solid Au(PF3)Cl, molecular crystal, space group Pnma, 4 formula units per primitive cell by PBE0-D4//rev-vdW-DF2 (remark: the same calculation in rev-vdW-DF2 missed its lab check on differences between like compounds) => static sublimation energy (no vibrations) 89.7 kJ/mol, sublimation enthalpy at 298 K 84.9 kJ/mol, D4 dispersion part of the static sublimation energy 71.4 kJ/mol